Simulation summary

HSE06 hybrid DFT gives W at the Bi position (W_Bi) in GaBiCa2O6 in P21/c (remark: further charges may be stable) a trap level E_t − E_v (+1/0) of 2.72 eV and a trap depth E_c − E_t (+1/0) of 0.02 eV.

r2SCAN with HSE06 band edges predicts that Ti at the Ta position (Ti_Ta) in TaInSr2O6 in P21/c (remark: further charges may be stable) has a zero-phonon line for electron capture in charge state 0 of 4.66 eV, a relaxation energy E_rel (electron capture, initial charge 0) of 1.03 eV, a mean phonon energy ħω for electron capture at q = 0 of 54 meV, a lower limit on the Huang–Rhys factor for electron capture by a center of charge 0 of 19.2, a classical nonradiative multiphonon (NMP) barrier for electron capture in charge state 0 of 3.18 eV and a PL peak position for radiative electron capture by the 0 charge state of 3.63 eV.

r2SCAN with HSE06 band edges predicts that the O self-interstitial (O_i) in collinsite (Ca2Mg(PO4)2·2H2O) (growth conditions giving the lowest defect formation energy) has a formation energy ΔE_f with the Fermi level at the center of the bandgap of 2.34 eV.

HSE06 hybrid DFT gives the (101) facet of Zn3Ba2As2O2 in I4/mmm (terminated by As over Zn, from the bulk band edges) a CBM depth below vacuum of 2.96 eV.

r2SCAN+rVV10 with HSE06 band edges predicts that Ga vacancy in CuGaTeSe in Cc (remark: further charges may be stable) has a number of unpaired spins in charge state -1 of 0.00, a number of unpaired spins in charge state -2 of 1 and a number of unpaired spins in charge state -3 of 0.00.

r2SCAN+U gives the (010) surface of TaWO4 in Cmmm (ending in O over TaWO2) a surface formation energy of 0.99 J m-2.

r2SCAN meta-GGA predicts that the (001) facet of AuCuCaSi2 in I-4m2 (terminated by a half layer of Ca over Si) has a surface formation energy of 1.55 J m-2.

r2SCAN meta-GGA predicts that the (0001) surface of MnPtAl in P63/mmc (ending in half a plane of Mn over PtAl) has an outward relaxation of surface Mn atoms relative to the slab center of -0.22 angstrom.

r2SCAN+rVV10 with HSE06 band edges gives Se vacancy in SbAsSe3 in Pnma (site 4c at 0.5 0.25 0.12, in the growth that favours it most) a formation energy ΔE_f with the Fermi level at the center of the bandgap of 0.79 eV.

r2SCAN+rVV10 with HSE06 band edges predicts that Tb at the W position (Tb_W) in tungsten oxytetrabromide in I4 (remark: further charges may be stable) has a photoluminescence linewidth at 300 K for recombination of a valence-band hole with the defect in charge state -2 of 0.45 eV.

r2SCAN with HSE06 band edges predicts that Sb at the Ge position (Sb_Ge) in GeSe2O6 in Pa-3 (remark: further charges may be stable) has a zero-phonon line energy E_ZPL for capture of a hole by the defect with charge -1 of 4.05 eV, a Franck–Condon shift for hole capture at charge -1 of 1.08 eV, a mean phonon energy E_ph for capture of a hole by the -1 charge state of 73 meV, a lower bound on the Huang–Rhys factor S for hole capture in charge state -1 of 14.8, a classical activation barrier to radiationless hole capture at a centre of charge -1 of 2.03 eV and a peak photon energy emitted if hole capture by the -1 charge state is radiative of 2.97 eV.

r2SCAN meta-GGA gives the (001) surface of MoAs2 in C2/m (ending in As over Mo) a surface formation energy of 1.24 J m-2.